When TiMo₂RuN₄ [P3̄m1, #164] is calculated with r²SCAN+SOC, the ΔHf is -0.56 eV per atom.

We ran r2SCAN meta-GGA on Rb₂As₂Cl₃F₅ [P1, #1] and found that its mean atomic volume is 25.6 Å³ per atom.

We ran DFT (PBEsol) on Al₂BAs₃ [I4̄m2, #119] (+1.5% (001) biaxial strain) (remark: without LO-TO splitting) and found that its top zone-centre optical mode is 570 1/cm.

We ran r²SCAN+SOC on Ga₂AlBSb₄ [P3m1, #156] (+2% (0001) biaxial strain) and found that its theoretical band-gap energy is 0.00 eV.